ωB97M-V/SMD//B3LYP-D4 with no outer waters run on the aqueous equilibrium [In(C5H7O2)(H2O)4]²⁺ + C5H7O2⁻ ⇌ [In(C5H7O2)2(H2O)2]⁺ + 2 H2O, ligand, in any protonation state: acetylacetonate (remark: this method missed its lab check; the method's mean absolute error on like measurements is 9.3 log units; a structure keeps a stray imaginary mode) finished: log10 of the binding constant at 25 °C = 17.5, standard Gibbs energy of reaction at 25 °C = -99.9 kJ/mol
ωB97M-V/SMD//B3LYP-D4 with 12 explicit outer waters run on [Fe(C3H4N2)2(H2O)4]³⁺(aq) + C3H4N2(aq) ⇌ [Fe(C3H4N2)3(H2O)3]³⁺(aq) + H2O, ligand, in any protonation state: imidazole (remark: this method missed its lab check; the method's mean absolute error on like measurements is 2.5 log units) finished: log10 of the binding constant at 25 °C = 1.4, standard Gibbs energy of reaction at 25 °C = -8.0 kJ/mol
ωB97M-V/SMD//B3LYP-D4 with no outer waters run on the aqueous equilibrium [Au(HSO4)(OH)(H2O)2]⁺ + SO4²⁻ ⇌ [Au(SO4)2(H2O)2]⁻ + H2O, ligand, in any protonation state: sulfate (remark: this method missed its lab check; the method's mean absolute error on like measurements is 9.3 log units) finished: log10 of the binding constant at 25 °C = 17.9, standard Gibbs energy of reaction at 25 °C = -102.2 kJ/mol
DLPNO-CCSD(T)/CBS//B3LYP-D4 plus ωB97M-V/SMD solvation with no outer waters run on [Sn(C2H4NO2)(H2O)2]⁺(aq) + C2H4NO2⁻(aq) ⇌ [Sn(C2H4NO2)2](aq) + 2 H2O, ligand, in any protonation state: glycinate (remark: the same calculation in ωB97M-V/SMD missed its lab check; the method's mean absolute error on like measurements is 9.5 log units) finished: log10 of the binding constant at 25 °C = 14.9
PBE0-D3(BJ)/SMD//B3LYP-D4 with 12 explicit outer waters run on reaction [V(H2O)6]³⁺ + H2PO4⁻ ⇌ [V(H2PO4)(H2O)5]²⁺ + H2O in aqueous solution, ligand, in any protonation state: phosphate (remark: the same calculation in ωB97M-V/SMD missed its lab check; the method's mean absolute error on like measurements is 3.3 log units) finished: log10 of the binding constant at 25 °C = 1.2
LC-ωPBE-D3(BJ)/SMD//B3LYP-D4 with no outer waters run on binding of F⁻ to [HfF4(H2O)4] in water to give [HfF5(H2O)2]⁻ and 2 H2O (remark: the same calculation in ωB97M-V/SMD missed its lab check; the method's mean absolute error on like measurements is 10.4 log units) finished: log10 of the binding constant at 25 °C = 20.7
ωB97M-V/SMD//B3LYP-D4 with no outer waters run on aqueous-phase ligand substitution [Ge(H2O)4]²⁺ + C2H3O2⁻ → [Ge(C2H4O2)(OH)(H2O)]⁺ + 2 H2O, ligand, in any protonation state: acetate (remark: this method missed its lab check; the method's mean absolute error on like measurements is 9.3 log units) finished: log10 of the binding constant at 25 °C = 17.1, standard Gibbs energy of reaction at 25 °C = -97.5 kJ/mol
r2SCAN-D4/SMD//B3LYP-D4 with no outer waters run on displacement of one H2O from [Cr(NO3)(H2O)5]²⁺(aq) by NO3⁻(aq) to form [Cr(NO3)2(H2O)4]⁺(aq), ligand, in any protonation state: nitrate (remark: the same calculation in ωB97M-V/SMD missed its lab check; the method's mean absolute error on like measurements is 10.1 log units) finished: log10 of the binding constant at 25 °C = 4.9